Within DD-r²SCANH with spin-orbit coupling, 1T-SnSe2 (P-3m1) is found to have an Eg^dir − Eg (DD-r2SCANH) of 0.73 eV.

Sr2TiO4 (P4/mmm) was studied in DD-r²SCANH with spin-orbit coupling, where its Eg^dir − Eg (DD-r2SCANH) equals 0.00 eV.

orthorhombic ZnMgPI (No. 33) was studied in DD-r²SCANH with spin-orbit coupling, where its Eg^dir − Eg (DD-r2SCANH) equals 0.00 eV.

monoclinic BeTl4O2F2 (No. 5) was studied in DD-r²SCANH with spin-orbit coupling, where its Eg^dir − Eg (DD-r2SCANH) equals 0.08 eV.

orthorhombic NaMgAlCN2F4 (No. 62) was studied in DD-r²SCANH, where its Eg^dir − Eg (DD-r2SCANH) equals 0.00 eV.

Within DD-r²SCANH with spin-orbit coupling, Cd2ZnGe3O9 (P-3) is found to have an Eg^dir − Eg (DD-r2SCANH) of 0.15 eV.

Within DD-r²SCANH with spin-orbit coupling, monoclinic VNbBaO6 (No. 7) is found to have an Eg^dir − Eg (DD-r2SCANH) of 0.07 eV.

orthorhombic Zn2PN3 (No. 36) was studied in DD-r²SCANH with spin-orbit coupling, where its Eg^dir − Eg (DD-r2SCANH) equals 0.80 eV.

Within DD-r²SCANH with spin-orbit coupling, orthorhombic TaLaO4 is found to have an Eg^dir − Eg (DD-r2SCANH) of 0.08 eV.

Within DD-r²SCANH with spin-orbit coupling, RbSnF3 (R3c) is found to have an Eg^dir − Eg (DD-r2SCANH) of 0.35 eV.

cubic La2Pb2O7 (No. 227) was studied in DD-r²SCANH with spin-orbit coupling, where its Eg^dir − Eg (DD-r2SCANH) equals 0.00 eV.

Within DD-r²SCANH, CaSiP2 (I-42d) is found to have an Eg^dir − Eg (DD-r2SCANH) of 0.12 eV.

La2SF4 (R-3m) was studied in DD-r²SCANH with spin-orbit coupling, where its Eg^dir − Eg (DD-r2SCANH) equals 0.00 eV.

spinel Mg2GeO4 was studied in DD-r²SCANH with spin-orbit coupling, where its Eg^dir − Eg (DD-r2SCANH) equals 0.00 eV.

hexagonal WZn3N4 (No. 186) was studied in DD-r²SCANH with spin-orbit coupling, where its Eg^dir − Eg (DD-r2SCANH) equals 0.10 eV.

Within DD-r²SCANH with spin-orbit coupling, orthorhombic Ge3SeS2 (No. 36) is found to have an Eg^dir − Eg (DD-r2SCANH) of 0.00 eV.

trigonal BiSrRbO3 (No. 147) was studied in DD-r²SCANH with spin-orbit coupling, where its Eg^dir − Eg (DD-r2SCANH) equals 0.34 eV.

alpha-NaSbS2 was studied in DD-r²SCANH with spin-orbit coupling, where its Eg^dir − Eg (DD-r2SCANH) equals 0.00 eV.

rhombohedral Nb2LiNaO6 (No. 146) was studied in DD-r²SCANH with spin-orbit coupling, where its Eg^dir − Eg (DD-r2SCANH) equals 0.05 eV.

Within DD-r²SCANH with spin-orbit coupling, cubic Hg3Te2F2 (No. 199) is found to have an Eg^dir − Eg (DD-r2SCANH) of 0.06 eV.

Within DD-r²SCANH with spin-orbit coupling, SrAlSiN3 (Cc) is found to have an Eg^dir − Eg (DD-r2SCANH) of 0.10 eV.

Within DD-r²SCANH with spin-orbit coupling, monoclinic CuLuS2 (No. 14) is found to have an Eg^dir − Eg (DD-r2SCANH) of 0.00 eV.

Within DD-r²SCANH, trigonal Mg3N2 (No. 164) is found to have an Eg^dir − Eg (DD-r2SCANH) of 0.00 eV.

monoclinic Y2SrTe4 (No. 10) was studied in DD-r²SCANH with spin-orbit coupling, where its Eg^dir − Eg (DD-r2SCANH) equals 0.00 eV.